Calculated properties

When Sb$_{In}$ in InAl$_{7}$N$_{8}$ (Cm) (ordered alloy) is calculated with r2SCAN with HSE06 band edges, the highest stable charge is 2 e and the lowest stable charge is 0.00 e.

We ran HSE06 on r2SCAN geometries on an O atom (bonded to 2 In and 1 Ga; 2.93 Å from the defect) at interstitial H (charge +1; as a hydroxyl; nearest metals In at 2.5 Å, In at 2.6 Å, In at 2.7 Å, Zn at 2.9 Å and Ga at 3.2 Å) in low-density amorphous InGaZnO$_{4}$ (4.75 g/cm³) (remark: such values missed their lab check; a learned potential made the glass) and found that its quadrupole coupling C_Q of ¹⁷O is 5.48 MHz.

When C$_{2}$H$_{5}$ adsorbed on Ru(0001) (cell cross-section 1.02 nm^2) is calculated with r2SCAN+rVV10//rev-vdW-DF2 (remark: at best metastable in rev-vdW-DF2; a forced packing, past saturation), the mean formation energy per adsorbate (9.8 per nm², against CH4(g) and H2(g)) is 1.88 eV and the mean formation energy per adsorbate (10.8 per nm², against CH4(g) and H2(g)) is 2.33 eV.

When an In atom (bonded to 5 O; 3.94 Å from the defect) at an O vacancy holding two H (charge +2; as one H on metal and a hydroxyl; the missing O was bonded to 4 In; nearest metals In at 2.0 Å, In at 2.1 Å, In at 2.4 Å, In at 2.6 Å and In at 3.5 Å) in amorphous indium zinc oxide with an atomic In:Zn ratio of 1:1 is calculated with r2SCAN meta-GGA (remark: not checked against measurements; a learned potential made the glass; without the cell's charged background, about 0.2 eV higher per unit of positive charge; with the core hole its sign may differ), the initial-state In 1s binding-energy shift (relative to its element's mean in the defect-free film) is 0.30 eV and the initial-state In 1s binding-energy shift (relative to the same atom without the defect) is 0.18 eV.

When a nearest-neighbor O$_{i}$–O$_{i}$ pair in monoclinic hafnium dioxide (P2$_{1}$/c) (charge +1, spin 1/2, about C1 symmetry, nucleus: O with 1 O at 1.46 Å and 3 Hf at 2.11 to 2.37 Å, part of the defect, 3.79 Å from the atom with the most spin) is calculated with r2SCAN on HSE06 geometries, the quadrupole coupling eQVzz/h of ¹⁷O is -17.5 MHz and the net spin on the atom (in its Voronoi cell) is -0.001 electrons.

When interstitial C in β-Ga2O3 (C2/m) (net spin 1 μB at charge +1 and 0 μB at charge 0, in a metastable form at charge +1) is calculated with r2SCAN + one-dimensional multiphonon theory with HSE06 coupling (remark: one charge is never the lowest (negative U); other routes probably dominate; such values missed their lab check badly, and real capture can be far faster), the direct multiphonon capture cross-section at 300 K (electron capture at charge +1) is 1.4e-16 cm².

When the gas-phase ion-pair formation e⁻ + TaCl3(NEtMe) → TaCl2(NEtMe)⁺ + Cl⁻ + e⁻ is calculated with PBE0-D3(BJ)//ωB97X-D3(BJ) (remark: not checked against measurements), the thermochemical threshold energy at 0 K is 7.53 eV.

When As replacing Cu at the peak of the γ-surface path for a 1/2[1$\bar{1}$0] displacement on (110) in copper (Cu) (Fm$\bar{3}$m) is calculated with r2SCAN meta-GGA (remark: not checked against measurements), the segregation energy (on the site nearest the fault plane, negative if bound) is -0.404 eV.